At the PET-OMat-S (machine-learned potential) level, HfSe [P-6m2] (remark: without LO-TO splitting) shows a highest-frequency Γ mode without LO–TO splitting of 211 cm-1.
According to PET-OMAD-S (machine-learned potential), PbSe2 [I4/mcm] (+1.5% uniaxial strain along [100], other dimensions held) has a frequency of the lowest Γ-point optical mode (negative values denote imaginary frequencies) of -52.40 cm-1.
According to GGA-PBEsol, Cu3Sn [I4/mmm] has an enthalpy of formation of 0.02 eV/atom. In the lab, Cu3Sn (phase not stated) shows a formation enthalpy of -30.1 kJ/mol.
At the GGA-PBEsol level, MnAl2 [P4/mmm] shows an average volume per atom of 15.6 Å³/atom.
According to GGA-PBEsol, trigonal Ga2NP [P3m1, No. 156] has an enthalpy of formation of -0.25 eV/atom.
At the PBEsol+D3(BJ) level, orthorhombic ordered Mg0.5Hg0.5S [Pmn21, No. 31] shows a CBM effective mass of 0.14 m0.
At the optB88-vdW level, triclinic GaAsSSe3 [P1, No. 1] shows a frequency of the lowest Γ-point optical mode (negative values denote imaginary frequencies) of 37.78 cm-1.
At the PBEsol+SOC level, cubic Ba2NiSeO6 [Fm-3m, No. 225] (remark: not the ground state) shows an electronic density of states near the Fermi level (within about 0.2 eV) of 0.500 states/eV per atom, a maximum local spin moment of 1.450 μB and a magnitude of the largest atomic orbital magnetic moment of 0.279 μB.
At the GGA-PBEsol level, tetragonal Cu2AlBS4 [I-4, No. 82] (-0.8% biaxial strain in the (001) plane) shows a strain energy of 0.856 meV atom⁻¹ and an average of the two in-plane principal stresses (tension taken as positive) of -1.093 GPa.
At the GGA-PBEsol level, tetragonal PtNiCu6 [P4/mmm, No. 123] shows an electronic density of states near the Fermi level (within about 0.2 eV) of 0.544 states/eV per atom, a GH of 58.56 GPa, a VRH-averaged elastic modulus E of 159.4 GPa, a c11 of 233.4 GPa, a c12 of 167.2 GPa and a c13 of 173.4 GPa.
At the mBEEF level, trigonal Zr3Al3Si2C4 [P-3m1, No. 164] (on the lattice of Ti3Al3Si2C4) shows an electronic density of states near the Fermi level (within about 0.4 eV) of 0.238 states/eV per atom.
According to DFT-LDA, CoAuCu [P3m1] (+3% biaxial strain in the (11-20) plane, other dimensions held) has an electronic density of states near the Fermi level (within about 0.2 eV) of 1.103 states/eV per atom, a ⟨vF⟩ of 3.052 10⁵ m/s, a spin polarization near the Fermi level of -70.61 % and a maximum local spin moment of 1.711 μB.
At the r²SCAN level, monoclinic ordered In0.5Ga0.5S [C2/c, No. 15] shows a bulk elastic modulus of 22 GPa.
According to GGA-PBEsol, tetragonal CuAgZnSiS4 [I-4, No. 82] has a c13 of 70.68 GPa, a c33 of 108.5 GPa, a c44 of 37.86 GPa, a ν (Hill average) of 0.346, an isotropic aggregate VP of 5.273 km/s and a shear sound speed (polycrystalline) of 2.559 km/s.
According to BEEF-vdW, trigonal TaNb2HfC4 [P3m1, No. 156] has an enthalpy of formation of -0.21 eV/atom.
According to GGA-PBEsol, tetragonal WIr [P4/mmm, No. 123] has an enthalpy of formation of -0.30 eV/atom.
At the MACE-MPA-0 (machine-learned potential) level, rhombohedral Sc2Rh3Ge [R-3m, No. 166] (remark: without LO-TO splitting) shows a highest-frequency Γ mode without LO–TO splitting of 283 cm-1.
At the GGA-PBEsol level, NaRa2O6Br [Fm-3m] (-1.5% biaxial strain in the (001) plane, other dimensions held) shows a strain energy of 4.196 meV atom⁻¹ and an average of the two in-plane principal stresses (tension taken as positive) of -3.255 GPa.
At the r²SCAN level, orthorhombic ZrTiPbN2 [Cmcm, No. 63] shows an electronic density of states near the Fermi level (within about 0.2 eV) of 0.255 states/eV per atom.
According to r²SCAN, NaHClBr [Cm] (remark: without LO-TO splitting) has a highest-frequency Γ mode without LO–TO splitting of 1338 cm-1.
At the r2SCAN+rVV10 level, tetragonal Sr2CuO2F2 [I4/mmm, No. 139] shows an enthalpy of formation of -2.92 eV/atom.
At the HSE level, monoclinic Y5N [C2/m, No. 12] shows a computed VBM–CBM gap of 0.00 eV.
According to r²SCAN, monoclinic Sc2BiS [C2/m, No. 12] has a unit-cell edge length a of 6.756 Å, a unit cell dimension b of 3.901 Å, a lattice parameter c of 7.029 Å, a density ρ of 6.263 g/cc, a ⟨dNN⟩ of 2.731 Å and an average bond length from Bi to its 6 closest atoms of 2.964 Å.
At the PET-OMat-S (machine-learned potential) level, rhombohedral barium bismuth oxide (+1.6% uniaxial strain along [0001], other dimensions held) shows a strain energy of 2.135 meV atom⁻¹ and a σ_uniaxial (tensile > 0) of 2.424 GPa.